| Crystal | System | Functional | Result |
|---|---|---|---|
| single gas-phase pair of neutral Cl and Pb atoms | unrestricted formalism, lowest electronic state obtained | scalar-relativistic r2SCAN | total spin squared ⟨S²⟩ at an interatomic distance of 2.2 Å 0.75 |
| single gas-phase pair of neutral Rb and Pb atoms | unrestricted formalism, lowest electronic state obtained | scalar-relativistic r2SCAN | total spin squared ⟨S²⟩ at an interatomic distance of 0.8 Å 0.76; total spin squared ⟨S²⟩ at an interatomic distance of 0.9 Å 0.76; total spin squared ⟨S²⟩ at an interatomic distance of 1 Å 0.76; total spin squared ⟨S²⟩ at an interatomic distance of 1.1 Å 0.76; total spin squared ⟨S²⟩ at an interatomic distance of 1.2 Å 0.76; total spin squared ⟨S²⟩ at an interatomic distance of 1.3 Å 0.76 |
| single gas-phase pair of neutral Mo and Sn atoms | unrestricted formalism, lowest electronic state obtained | scalar-relativistic r2SCAN | total spin squared ⟨S²⟩ at an interatomic distance of 2.4 Å 6.89 |
| an isolated pair of neutral Ge and Sr atoms | lowest electronic state found, spin-unrestricted | scalar-relativistic r2SCAN | total spin squared ⟨S²⟩ at an interatomic distance of 0.7 Å 6.02; total spin squared ⟨S²⟩ at an interatomic distance of 0.8 Å 0.00; total spin squared ⟨S²⟩ at an interatomic distance of 0.9 Å 0.00; total spin squared ⟨S²⟩ at an interatomic distance of 1 Å 0.00; total spin squared ⟨S²⟩ at an interatomic distance of 1.1 Å 0.00; total spin squared ⟨S²⟩ at an interatomic distance of 1.2 Å 0.00 |
| single gas-phase pair of neutral H and K atoms | unrestricted formalism, lowest electronic state obtained | scalar-relativistic r2SCAN | total spin squared ⟨S²⟩ at an interatomic distance of 0.25 Å 2.00; total spin squared ⟨S²⟩ at an interatomic distance of 0.3 Å 0.49; total spin squared ⟨S²⟩ at an interatomic distance of 0.35 Å 0.28; total spin squared ⟨S²⟩ at an interatomic distance of 0.4 Å 0.15; total spin squared ⟨S²⟩ at an interatomic distance of 0.45 Å 0.14; total spin squared ⟨S²⟩ at an interatomic distance of 0.5 Å 0.23 |
| an isolated pair of neutral Au and Bi atoms | lowest electronic state found, spin-unrestricted | scalar-relativistic r2SCAN | total spin squared ⟨S²⟩ at an interatomic distance of 0.45 Å 0.00; total spin squared ⟨S²⟩ at an interatomic distance of 0.5 Å 0.00; total spin squared ⟨S²⟩ at an interatomic distance of 0.6 Å 3.01; total spin squared ⟨S²⟩ at an interatomic distance of 0.7 Å 0.00; total spin squared ⟨S²⟩ at an interatomic distance of 0.8 Å 0.00; total spin squared ⟨S²⟩ at an interatomic distance of 0.9 Å 0.00 |
| single gas-phase pair of neutral Si and Ca atoms | unrestricted formalism, lowest electronic state obtained | scalar-relativistic r2SCAN | total spin squared ⟨S²⟩ at an interatomic distance of 1.6 Å 0.00; total spin squared ⟨S²⟩ at an interatomic distance of 1.8 Å 0.00; total spin squared ⟨S²⟩ at an interatomic distance of 2 Å 2.01; total spin squared ⟨S²⟩ at an interatomic distance of 2.2 Å 2.48; total spin squared ⟨S²⟩ at an interatomic distance of 2.4 Å 2.50 |
| single gas-phase pair of neutral Mn and Sn atoms | unrestricted formalism, lowest electronic state obtained | scalar-relativistic r2SCAN | total spin squared ⟨S²⟩ at an interatomic distance of 0.7 Å 0.77; total spin squared ⟨S²⟩ at an interatomic distance of 0.8 Å 0.88; total spin squared ⟨S²⟩ at an interatomic distance of 0.9 Å 1.30; total spin squared ⟨S²⟩ at an interatomic distance of 1 Å 8.76; total spin squared ⟨S²⟩ at an interatomic distance of 1.1 Å 1.99; total spin squared ⟨S²⟩ at an interatomic distance of 1.2 Å 3.91 |
| single gas-phase pair of neutral Fe and In atoms | unrestricted formalism, lowest electronic state obtained | scalar-relativistic r2SCAN | total spin squared ⟨S²⟩ at an interatomic distance of 0.3 Å 0.75; total spin squared ⟨S²⟩ at an interatomic distance of 0.35 Å 0.75; total spin squared ⟨S²⟩ at an interatomic distance of 0.4 Å 0.78; total spin squared ⟨S²⟩ at an interatomic distance of 0.45 Å 1.36; total spin squared ⟨S²⟩ at an interatomic distance of 0.5 Å 0.76; total spin squared ⟨S²⟩ at an interatomic distance of 0.6 Å 0.76 |
| single gas-phase pair of neutral S and Sr atoms | unrestricted formalism, lowest electronic state obtained | scalar-relativistic r2SCAN | total spin squared ⟨S²⟩ at an interatomic distance of 1.8 Å 0.00; total spin squared ⟨S²⟩ at an interatomic distance of 2 Å 0.00; total spin squared ⟨S²⟩ at an interatomic distance of 2.2 Å 0.00 |
| single gas-phase pair of neutral He and Kr atoms | unrestricted formalism, lowest electronic state obtained | scalar-relativistic r2SCAN | total spin squared ⟨S²⟩ at an interatomic distance of 0.07 Å 0.01; total spin squared ⟨S²⟩ at an interatomic distance of 0.1 Å 0.51; total spin squared ⟨S²⟩ at an interatomic distance of 0.125 Å 0.26; total spin squared ⟨S²⟩ at an interatomic distance of 0.15 Å 0.00; total spin squared ⟨S²⟩ at an interatomic distance of 0.2 Å 0.00; total spin squared ⟨S²⟩ at an interatomic distance of 0.25 Å 0.00 |
| an isolated pair of neutral Ge and Pd atoms | lowest electronic state found, spin-unrestricted | scalar-relativistic r2SCAN | total spin squared ⟨S²⟩ at an interatomic distance of 1.3 Å 2.01; total spin squared ⟨S²⟩ at an interatomic distance of 1.4 Å 0.00; total spin squared ⟨S²⟩ at an interatomic distance of 1.5 Å 0.00; total spin squared ⟨S²⟩ at an interatomic distance of 1.6 Å 0.00; total spin squared ⟨S²⟩ at an interatomic distance of 1.8 Å 0.00; total spin squared ⟨S²⟩ at an interatomic distance of 2 Å 0.00 |